Calculated properties

Formula  Case  Theory  Remark  Result
individual Al atom on a free-standing 1H-MoS2 membrane with a defect cut from its upper face by removing one Mo and three S atoms bonded to it  -  RPBE on r2SCAN+rVV10 geometries  not checked against measurements; the top is a crossing of two electronic states; leaving the opening costs more; this method shows no barrier at that structure  barrier to pass through the sheet from where it lands (from below) -0.04 eV
clean amorphous InGaZnO4 with adsorbed Si2H6  coverage 0.86 per nm², reacted: split into SiOH3 (with O from the surface, unbound) and SiH3 (on O), 1 Si-Si bond opened  HSE06-D3//r2SCAN+rVV10  not checked against measurements; one small patch, and a learned potential made the glass; other products may be lower  reactive adsorption energy from the gas (negative if exothermic) -2.56 eV
perovskite CaHfO3  (110) film at +2% biaxial strain, space group Pnma, pseudocubic axes a ≤ b, single domain at 0 K and fixed strain  DFT-LDA  not checked against measurements  permittivity between fields of ±1 MV/cm (normal to the film) 25.0; polarization induced by 1 MV/cm (normal to the film) 2.12 μC/cm²; energy density stored at 1 MV/cm (normal to the film) 1.06 J/cm³
Cu2O(100) surface bearing 5.6 bridging OH groups per nm², representing the native oxide of copper  reaction O-H* + HfCpCl3 → O-Hf(C5H5)Cl2* + HCl (HfCpCl3 = trichloro(cyclopentadienyl)hafnium), surface cell area 1.43 nm², p = 10 Pa  transition-state theory on r2SCAN+rVV10  this method missed its lab check on sticking probabilities; includes a rearrangement of the surface  log10 of the net rate per site in s⁻¹, ignoring competing reactions (150 °C) 4.1; log10 of the net rate per site in s⁻¹, ignoring competing reactions (250 °C) 4.1; log10 of the net rate per site in s⁻¹, ignoring competing reactions (350 °C) 3.8; log10 of the net rate per site in s⁻¹, ignoring competing reactions (450 °C) 3.3
interstitial H in amorphous In-Ga-Zn oxide (In:Ga:Zn = 3:2:1)  174-atom sample no. 1, Fermi level at the conduction band minimum, against ½H2  HSE06 (relaxed in HSE06)  a learned potential made the glass; the activation energy is too high, to judge by measurements  lowest formation energy plus long-range migration barrier (charge +1) 0.19 eV
AlMe3 adsorbed on bare WC(0001), ending in W  coverage 1.14 per nm², intact  vdW-DF2  the same calculation in r2SCAN+rVV10 missed its lab check; counts from the monomer, though the vapour can be largely dimers; at best metastable, as a reacted form is lower in r2SCAN+rVV10  adsorption energy (negative if bound) -1.02 eV
a-InGaZnO (In:Ga:Zn = 2:2:1)  Zn atom (bonded to 3 O; 3.44 Å from the defect) at interstitial H (charge -1; as H on metal; nearest metals In at 1.8 Å, In at 2.1 Å, Ga at 3.3 Å, Zn at 3.4 Å and In at 3.6 Å)  HSE06 on r2SCAN geometries  such values missed their lab check; a learned potential made the glass; usually not the lowest form at this charge  quadrupole coupling C_Q of ⁶⁷Zn 38.8 MHz
NH2/NH-terminated a-Si3N4 (4.3 NH2 nm⁻², 4.3 NH nm⁻²)  etch step (*N)3Si(NH2) + H2O(g) → (*N)2Si(NH2)(OH) + *NH (H2O breaking the Si-N back bond), initial d(Si-N) = 1.73, 1.73, 1.79, 1.79 Å at the reacting Si, 1.79 Å bond broken, cell area 1.16 nm²  r2SCAN+rVV10  this method missed its lab check on barriers; its edge-sharing tetrahedra may be unusually reactive; one patch of a glass that a learned potential made; one site of one small amorphous model; the surface is metastable, as it has a lower form  activation barrier (from the adsorbed state) 0.91 eV; transition-state energy (relative to the separated reactants) 0.17 eV; reverse barrier 1.72 eV